Computed values

Compound; Symmetry; System; Theory; Remark; Substitution energy [eV]
tetragonal Zn2AlTe4; P-42m; Mn-for-Zn substitution, substituted fraction x = 1/8; LDA; -; 0.71
alpha-Ta2C; P-3m1; Ge substituting for Ta, 1 in 18; HSE06; doubtful: it includes the strain energy of another functional's geometry; 3.76
rhombohedral CsNbCl6; R-3m; Ti-for-Nb substitution, substituted fraction x = 1/4; LDA; doubtful: it includes the strain energy of another functional's geometry; 0.44
orthorhombic Y6Co2Zn; Immm; Mn-for-Co substitution (9-fold site), substituted fraction x = 1/8; PBEsol; doubtful: the cells may be in different spin or electronic states, so their differences needn't come from the stated change; 1.01
2H Cu3Al martensite; -; Ge-for-Cu substitution (site 1 of 2), substituted fraction x = 1/24; PBEsol; -; 0.41
L12 Pt3In; Pm-3m; Ni substituting for Pt, 1 in 24; r²SCAN+rVV10; doubtful: it includes the strain energy of another functional's geometry; 0.45
hexagonal Mg3BN3; -; As-for-N substitution (5-fold site), substituted fraction x = 1/24; LDA; doubtful: it includes the strain energy of another functional's geometry; 3.52
Ga2Al3N4P; R3m; C substituting for N (site 3 of 4), 1 in 12; HSE06; doubtful: it includes the strain energy of another functional's geometry; 1.71
monoclinic Sn4Ge3Si5; Pm; Bi-for-Sn substitution (next to 2 Si and 2 Sn), substituted fraction x = 1/8; PBEsol; doubtful; 0.71
tetragonal Nb3Si2; P4/mbm; Pt-for-Si substitution, substituted fraction x = 1/12; r²SCAN+rVV10; -; 0.12
hexagonal Ca2NI; P6_3/mmc; Sr-for-Ca substitution, substituted fraction x = 1/16; r2SCAN; -; 0.27
cubic NiZnAs; F-43m; Co-for-Ni substitution, substituted fraction x = 1/8; r2SCAN; -; 0.71
rhombohedral BaTl2S2; R-3m; In-for-Tl substitution, substituted fraction x = 1/14; r2SCAN; doubtful: it includes the strain energy of another functional's geometry; 0.14
orthorhombic Y2Pt; Pnma; Pd-for-Pt substitution, substituted fraction x = 1/8; r²SCAN+SOC; doubtful: it includes the strain energy of another functional's geometry; 1.08
orthorhombic TiAl2; Cmmm; Sb-for-Ti substitution, substituted fraction x = 1/12; SevenNet-0 (machine-learned potential); -; 1.82
orthorhombic Mg2ScPd; Cmcm; Ti-for-Sc substitution, substituted fraction x = 1/6; LAK; doubtful: it includes the strain energy of another functional's geometry; 1.24